RbKO [P4/nmm], gap: HSE06, wavelength: 589, thickness: 500 | r2SCAN with independent particles and HSE06's gap | IPA optical dielectric constant 3.08